Calculated properties

Crystal; Space group; Case; Theory; Remark; Result; experiment
Ag₅FCl₄; I4/mmm; (001) plane strained biaxially by -1.2%; r2SCAN; -; volume 21.1 A^3/atom; -
Mn₄Fe₂AlGa; Pmmm; -; vdW-DF-cx; doubtful: the average over energy may be far from the value at the Fermi level itself, and can even change the other way; near-Fermi-level density of states (DOS, window half-width ≈ 0.2 eV) 0.801 states/eV per atom; -
A15 V₃Au; -; -; MS-PBEl; -; near-Fermi-level density of states (DOS, window half-width ≈ 0.2 eV) 1.574 states/eV per atom; -
tungsten trioxide; P4̄2₁m; -; PBEsol; -; "lattice constant a 7.596 Å; length of lattice vector c 3.870 Å; mass per unit volume 6.897 g/cm^3; average nearest-neighbor distance ⟨d_NN⟩ 1.808 Å"; WO3 (P21/c): density = 7.16 g/cm³